DFT results

formula, space group, system, method, result
palladium tin antimonide Pd8SnSb2, "C2/m, monoclinic", -, PET-MAD-S 1.6 (machine-learned potential), lowest Γ-point phonon frequency excluding acoustic modes (imaginary reported as negative) 53.57 cm⁻¹
hafnium cobalt boride HfCo2B2, "I4/mmm, tetragonal", -, SevenNet-0 (machine-learned potential), formation energy -0.69 eV atom⁻¹
Co-Ni-Al compound Co2NiAl3, "P3m1, trigonal", -, PET-OMat-S (machine-learned potential), atomic volume 12.7 Å³/atom
magnesium aluminum boride Mg2Al3B10, "P6/mmm, hexagonal", "P(B) defect (site 2 of 3), 10% P", LDA, density of states within about 0.4 eV of the Fermi energy 0.128 states/eV per atom